A neutral Al vacancy (next to 4 Sb) in Al5AsSb4 (I-4) (40-atom cell) was studied in DFT-r2SCAN, where its mean radial displacement of the defect's first coordination shell (positive outward) equals -0.247 angstrom and its max. displacement of host atoms equals 0.258 angstrom.
A neutral zirconium vacancy (next to 3 Pd, 12 Zn and 1 Zr) in monoclinic Pd1 Zn8 Zr3 (#8) (36 atoms per supercell) was studied in DFT-r2SCAN, where its mean radial displacement of the defect's first coordination shell (positive outward) equals -0.007 angstrom and its max. displacement of host atoms equals 0.170 angstrom.
A neutral N vacancy (next to 3 Nb and 3 V) in Nb3V2N5 (P-6m2) (40-atom cell) was studied in DFT-r2SCAN, where its mean radial displacement of the defect's first coordination shell (positive outward) equals 0.032 angstrom and its max. displacement of host atoms equals 0.079 angstrom.
A neutral platinum vacancy in cubic Bi1 Hf6 Pt1 (#200) (32 atoms per supercell) was studied in DFT-r2SCAN, where its mean radial displacement of the defect's first coordination shell (positive outward) equals 0.076 angstrom and its max. displacement of host atoms equals 0.081 angstrom.